Formula, System, Method, Remark, Zn 2p3/2 binding energy shift relative to the substrate peak [eV]
fluorinated ZnO(101̄0) (wurtzite) with F at 11.9 per nm², "surface Zn atom (bonded to O and 2 F, and to F of the adsorbate; 0.8 Å below the adsorbate-free surface's top heavy atom) beside reacted F2 (split into 2 × F (on Zn)), areal coverage of 0.75 per square nanometer", PBEsol ΔSCF on r2SCAN+rVV10 geometries, "its lab check passed, but had no case like this; the surface is metastable, as it has a lower form; other products may be lower", 0.39